1. AlAuCaSr in No. 38, neutral aluminum-on-strontium antisite, 24-atom cell: r2SCAN meta-GGA mean outward relaxation of the nearest neighbours around the defect -0.321 Å, maximum displacement of a host atom from its unrelaxed position 0.994 Å
2. YFe6Ga6 in Immm, neutral Y-on-Fe antisite (site 2 of 2), 26-atom cell: DFT (PBEsol) mean outward relaxation of the nearest neighbours around the defect 0.169 Å, maximum displacement of a host atom from its unrelaxed position 0.264 Å
3. Ni6PdW in No. 123, neutral palladium-site vacancy, 32-atom cell: r2SCAN meta-GGA mean outward relaxation of the nearest neighbours around the defect -0.054 Å, maximum displacement of a host atom from its unrelaxed position 0.055 Å
4. GaInSb2 in No. 160, neutral indium-on-gallium antisite (site 1 of 2), 32-atom cell: r2SCAN meta-GGA mean outward relaxation of the nearest neighbours around the defect 0.109 Å, maximum displacement of a host atom from its unrelaxed position 0.114 Å
5. Al8In in No. 139, neutral indium-on-aluminum antisite (next to 10 Al and 2 In), 27-atom cell: r2SCAN meta-GGA mean outward relaxation of the nearest neighbours around the defect 0.048 Å, maximum displacement of a host atom from its unrelaxed position 0.062 Å
6. Ti5VGa6 in Immm, neutral Ga vacancy (next to 4 Ga, 6 Ti and 2 V), 36-atom cell: r2SCAN meta-GGA mean outward relaxation of the nearest neighbours around the defect -0.037 Å, maximum displacement of a host atom from its unrelaxed position 0.091 Å
7. RbNbAsO5Cl in P4/nmm, neutral Rb vacancy, 36-atom cell: r2SCAN meta-GGA mean outward relaxation of the nearest neighbours around the defect 0.073 Å, maximum displacement of a host atom from its unrelaxed position 0.133 Å
8. TiNbZnSn in Pmmm, neutral Sn-on-Zn antisite, 32-atom cell: r2SCAN meta-GGA mean outward relaxation of the nearest neighbours around the defect 0.047 Å, maximum displacement of a host atom from its unrelaxed position 0.109 Å
9. WMo2S5Te in P3m1, neutral S vacancy (site 1 of 5), 36-atom cell: r²SCAN+rVV10 mean outward relaxation of the nearest neighbours around the defect -0.040 Å, maximum displacement of a host atom from its unrelaxed position 0.053 Å
10. Pt2Mg in No. 141, neutral platinum-on-magnesium antisite, 24-atom cell: r2SCAN meta-GGA mean outward relaxation of the nearest neighbours around the defect -0.012 Å, maximum displacement of a host atom from its unrelaxed position 0.079 Å
11. SnSTe in No. 74, neutral tin-site vacancy (6-fold site), 36-atom cell: r2SCAN meta-GGA mean outward relaxation of the nearest neighbours around the defect -0.344 Å, maximum displacement of a host atom from its unrelaxed position 0.762 Å
12. Al2WTi3C2 in No. 156, neutral tungsten-on-aluminum antisite (next to 6 Al and 6 Ti), 32-atom cell: r2SCAN meta-GGA mean outward relaxation of the nearest neighbours around the defect -0.010 Å, maximum displacement of a host atom from its unrelaxed position 0.030 Å
13. Rh2PtS4 in No. 141, neutral sulfur-site vacancy, 28-atom cell: r2SCAN meta-GGA mean outward relaxation of the nearest neighbours around the defect 0.115 Å, maximum displacement of a host atom from its unrelaxed position 0.358 Å
14. ZnCd5S5Te in No. 8, neutral sulfur-site vacancy (site 5 of 5), 36-atom cell: r2SCAN meta-GGA mean outward relaxation of the nearest neighbours around the defect -0.023 Å, maximum displacement of a host atom from its unrelaxed position 0.831 Å
15. MoHf3C2Si2 in No. 156, neutral silicon-site vacancy (next to 3 Hf and 3 Mo), 32-atom cell: r2SCAN meta-GGA mean outward relaxation of the nearest neighbours around the defect 0.045 Å, maximum displacement of a host atom from its unrelaxed position 0.103 Å
16. In3Pd4CaSr2 in No. 115, neutral palladium-site vacancy (site 2 of 3), 30-atom cell: r2SCAN meta-GGA mean outward relaxation of the nearest neighbours around the defect -0.254 Å, maximum displacement of a host atom from its unrelaxed position 0.259 Å
17. Be17Ta2 in R-3m, neutral Ta vacancy, 38-atom cell: r2SCAN meta-GGA mean outward relaxation of the nearest neighbours around the defect 0.013 Å, maximum displacement of a host atom from its unrelaxed position 0.094 Å
18. Zn8RhMg3 in No. 8, neutral zinc-site vacancy (site 2 of 4), 36-atom cell: r2SCAN meta-GGA mean outward relaxation of the nearest neighbours around the defect -0.072 Å, maximum displacement of a host atom from its unrelaxed position 0.093 Å
19. NbPtGe in P-6m2, neutral Ge-on-Nb antisite, 36-atom cell: r2SCAN meta-GGA mean outward relaxation of the nearest neighbours around the defect 0.027 Å, maximum displacement of a host atom from its unrelaxed position 0.199 Å
20. Sc2Pt3CuSi4 in P-4m2, neutral Pt vacancy (12-fold site), 40-atom cell: r2SCAN meta-GGA mean outward relaxation of the nearest neighbours around the defect -0.052 Å, maximum displacement of a host atom from its unrelaxed position 0.079 Å
21. GaIn3Te4 in No. 65, neutral indium-site vacancy (site 1 of 2), 32-atom cell: r2SCAN meta-GGA mean outward relaxation of the nearest neighbours around the defect -0.010 Å, maximum displacement of a host atom from its unrelaxed position 0.155 Å
22. Ga4AgIr3Sr2 in No. 115, neutral iridium-site vacancy (4-fold site), 30-atom cell: r2SCAN meta-GGA mean outward relaxation of the nearest neighbours around the defect 0.146 Å, maximum displacement of a host atom from its unrelaxed position 0.148 Å
23. HgCu2SiSe4 in No. 121, neutral silicon-on-copper antisite, 32-atom cell: r2SCAN meta-GGA mean outward relaxation of the nearest neighbours around the defect 0.026 Å, maximum displacement of a host atom from its unrelaxed position 0.562 Å
24. Zr2HfN2O3 in No. 8, neutral nitrogen-site vacancy (site 3 of 4), 32-atom cell: r2SCAN meta-GGA mean outward relaxation of the nearest neighbours around the defect 0.035 Å, maximum displacement of a host atom from its unrelaxed position 0.126 Å
25. Sn6CuAu2Ni3 in No. 164, neutral copper-on-tin antisite (site 2 of 3), 36-atom cell: r2SCAN meta-GGA mean outward relaxation of the nearest neighbours around the defect -0.076 Å, maximum displacement of a host atom from its unrelaxed position 0.139 Å
26. Pd3Ca2Si in No. 166, neutral calcium-on-palladium antisite, 24-atom cell: r2SCAN meta-GGA mean outward relaxation of the nearest neighbours around the defect 0.097 Å, maximum displacement of a host atom from its unrelaxed position 0.185 Å
27. HgCu2O4 in No. 141, neutral mercury-site vacancy, 28-atom cell: r2SCAN meta-GGA mean outward relaxation of the nearest neighbours around the defect 0.108 Å, maximum displacement of a host atom from its unrelaxed position 0.121 Å
28. Al2CuPt2 in No. 127, neutral aluminum-site vacancy, 30-atom cell: r2SCAN meta-GGA mean outward relaxation of the nearest neighbours around the defect -0.049 Å, maximum displacement of a host atom from its unrelaxed position 0.091 Å
29. AgRaLiAs2 in No. 119, neutral silver-on-lithium antisite, 25-atom cell: r2SCAN meta-GGA mean outward relaxation of the nearest neighbours around the defect 0.043 Å, maximum displacement of a host atom from its unrelaxed position 0.049 Å
30. GaIn7Se7S in No. 6, neutral indium-site vacancy (site 2 of 7), 32-atom cell: r²SCAN+D3(BJ) mean outward relaxation of the nearest neighbours around the defect -0.336 Å, maximum displacement of a host atom from its unrelaxed position 1.574 Å
31. NiCoRuV in No. 47, neutral cobalt-on-ruthenium antisite, 32-atom cell: r2SCAN meta-GGA (remark: doubtful) mean outward relaxation of the nearest neighbours around the defect -0.029 Å, maximum displacement of a host atom from its unrelaxed position 0.053 Å
32. Ni7Ti in No. 225, neutral titanium-site vacancy, 32-atom cell: r2SCAN meta-GGA mean outward relaxation of the nearest neighbours around the defect -0.057 Å, maximum displacement of a host atom from its unrelaxed position 0.057 Å